With RPBE+D3, we obtain for β-Si$_3$N$_4$ (relaxed from P63) a total-energy difference E − E_P63/m of 0.00 meV atom⁻¹.